{"formula": "V3AsN", "sg": "Cmcm", "case": "P substituting for N, 1 in 6", "xc": "r²SCAN", "density of states within about 0.4 eV of the Fermi level [states/eV per atom]": 0.831}
{"formula": "D024 Pd3Zr", "xc": "r2SCAN+SOC", "density of states within about 0.4 eV of the Fermi level [states/eV per atom]": 0.186}
{"formula": "Al2CuIr2FeTi2", "sg": "#115", "case": "substitutional Au impurity at the Cu site (AuCu), 1 in 4", "xc": "r²SCAN", "density of states within about 0.4 eV of the Fermi level [states/eV per atom]": 0.466, "spin polarisation near the Fermi level [%]": 21.80, "net spin moment of the cell [μB]": 3.498, "largest spin moment on one atom [μB]": 1.633}
{"formula": "Zn4AuPtLa2", "sg": "#38", "xc": "r2SCAN+rVV10", "density of states within about 0.4 eV of the Fermi level [states/eV per atom]": 0.538}
{"formula": "Ga4Pd6Y", "sg": "#187", "xc": "r2SCAN+SOC", "density of states within about 0.4 eV of the Fermi level [states/eV per atom]": 0.389}
{"formula": "Al3Cu2Sr", "sg": "#63", "case": "neutral Cu self-interstitial (Cu_{i}), 24-atom cell", "xc": "optB88-vdW", "density of states within about 0.4 eV of the Fermi level [states/eV per atom]": 0.240}
{"formula": "W3Mo", "sg": "Fm-3m", "case": "neutral Mo-on-W antisite (next to 4 Mo and 4 W), 32-atom cell", "xc": "MS-B86bl", "remark": "doubtful", "density of states within about 0.4 eV of the Fermi level [states/eV per atom]": 0.558}
{"formula": "BiLa4As2Se", "sg": "#10", "case": "neutral As-site vacancy (VAs) (site 1 of 2), 32-atom cell", "xc": "r²SCAN", "density of states within about 0.4 eV of the Fermi level [states/eV per atom]": 0.415}
{"formula": "RhFeSe2", "sg": "#115", "case": "substitutional Te impurity at the Se site (TeSe), 25% Te", "xc": "rVV10", "density of states within about 0.4 eV of the Fermi level [states/eV per atom]": 0.696}
{"formula": "Hf2Zr2NbS10", "sg": "P3m1", "case": "I substituting for S (site 4 of 10), 1 in 30", "xc": "HSE06+D3(BJ)", "density of states within about 0.4 eV of the Fermi level [states/eV per atom]": 0.241}
{"formula": "Sn2Zn2La3", "sg": "#71", "xc": "BEEF-vdW", "density of states within about 0.4 eV of the Fermi level [states/eV per atom]": 0.901}
{"formula": "La4Te7", "sg": "Cmm2", "case": "I substituting for Te (5-fold site), 1 in 21", "xc": "rev-vdW-DF2", "density of states within about 0.4 eV of the Fermi level [states/eV per atom]": 0.169}
{"formula": "NiAs-type AlP", "sg": "P63/mmc", "xc": "GGA-PBEsol", "density of states within about 0.4 eV of the Fermi level [states/eV per atom]": 0.204}
{"formula": "ordered Zr0.5Ti0.5AsTe0.75Se0.25", "sg": "#5", "xc": "GGA-PBEsol", "density of states within about 0.4 eV of the Fermi level [states/eV per atom]": 0.208, "energy of mixing from ZrTiAs2Te2 and ZrTiAs2Se2 in the Imm2 structure [meV/atom]": 15.38}
{"formula": "W3NbS6Se2", "sg": "#187", "xc": "HSE", "density of states within about 0.4 eV of the Fermi level [states/eV per atom]": 0.170}
{"formula": "Hf2V2C3", "sg": "C2/m", "case": "Zr substituting for Hf, 1 in 10", "xc": "HSEsol", "density of states within about 0.4 eV of the Fermi level [states/eV per atom]": 0.282}
{"formula": "ordered Hf0.5Ti0.5NiGe2", "sg": "#99", "case": "substitutional Ta impurity at the Hf site (TaHf), 1 in 4", "xc": "optB88-vdW", "density of states within about 0.4 eV of the Fermi level [states/eV per atom]": 0.669}
{"formula": "ordered ScSe0.8S0.2", "sg": "#87", "case": "neutral S antisite on the Se site (SSe), 30-atom cell", "xc": "GGA-PBEsol", "remark": "doubtful: the average over energy may be far from the value at the Fermi level itself, and can even change the other way", "density of states within about 0.4 eV of the Fermi level [states/eV per atom]": 0.523}
{"formula": "Ni15Sn4Sb", "sg": "P4/mmm", "case": "Zn substituting for Ni (site 5 of 6), 6.67% Zn", "xc": "HSE", "remark": "doubtful: the average over energy may be far from the value at the Fermi level itself, and can even change the other way", "density of states within about 0.4 eV of the Fermi level [states/eV per atom]": 0.361}
{"formula": "L12 FeNi3", "sg": "#221", "case": "substitutional Zr impurity at the Fe site (ZrFe), 1 in 8", "xc": "HISS", "density of states within about 0.4 eV of the Fermi level [states/eV per atom]": 0.150, "spin polarisation near the Fermi level [%]": 12.97, "net spin moment of the cell [μB]": 36.84, "largest spin moment on one atom [μB]": 3.672}
{"formula": "ordered Ba0.5Ca0.5RhGe", "sg": "#99", "case": "neutral Rh antisite on the Ge site (RhGe) (site 1 of 2), 24-atom cell", "xc": "GGA-PBEsol", "density of states within about 0.4 eV of the Fermi level [states/eV per atom]": 0.527}
{"formula": "La4IrPdTe2", "sg": "P2/m", "xc": "r²SCAN", "density of states within about 0.4 eV of the Fermi level [states/eV per atom]": 0.617}
{"formula": "Y3GeTe2", "sg": "#164", "xc": "vdW-DF3-opt2", "density of states within about 0.4 eV of the Fermi level [states/eV per atom]": 0.343}
{"formula": "CaNi3CuAg", "sg": "Amm2", "xc": "GGA-PBEsol", "density of states within about 0.4 eV of the Fermi level [states/eV per atom]": 1.025, "energy of mixing from CaNi3Cu2 and CaNi3Ag2 in the P6/mmm structure [meV/atom]": 16.43}
{"formula": "Mg2Rh6C", "sg": "Fm-3m", "case": "Ge substituting for C, 1 in 4", "xc": "r²SCAN", "density of states within about 0.4 eV of the Fermi level [states/eV per atom]": 0.803}
{"formula": "La2Pd2Cu", "sg": "C2/m", "case": "Mn substituting for Cu, 1 in 6", "xc": "GGA-PBEsol", "density of states within about 0.4 eV of the Fermi level [states/eV per atom]": 0.779, "spin polarisation near the Fermi level [%]": -3.79, "net spin moment of the cell [μB]": 3.8, "largest spin moment on one atom [μB]": 3.732}
{"formula": "Ca6PdAu5", "sg": "C2/m", "case": "Sr substituting for Ca (next to 6 Au and 2 Pd), 1 in 18", "xc": "r²SCAN", "density of states within about 0.4 eV of the Fermi level [states/eV per atom]": 0.552}
{"formula": "V8NbHf3", "sg": "#8", "case": "neutral Hf-site vacancy (v_{Hf}) (next to 3 Hf, 1 Nb and 12 V), 36-atom cell", "xc": "BEEF-vdW", "density of states within about 0.4 eV of the Fermi level [states/eV per atom]": 1.509}
{"formula": "Mo2ZrSiC4", "sg": "#156", "case": "substitutional In impurity at the Zr site (InZr), 1 in 4", "xc": "HSE", "density of states within about 0.4 eV of the Fermi level [states/eV per atom]": 0.278}
{"formula": "CaNbO3", "sg": "Pnma", "xc": "MS-PBEl", "density of states within about 0.4 eV of the Fermi level [states/eV per atom]": 0.347}
{"formula": "CuSn2Sb3", "sg": "Cc", "case": "Ga substituting for Sn (site 2 of 2), 1 in 12", "xc": "vdW-DF-cx", "density of states within about 0.4 eV of the Fermi level [states/eV per atom]": 0.197}
{"formula": "D019 WIr3", "sg": "P63/mmc", "xc": "r²SCAN", "density of states within about 0.4 eV of the Fermi level [states/eV per atom]": 0.544}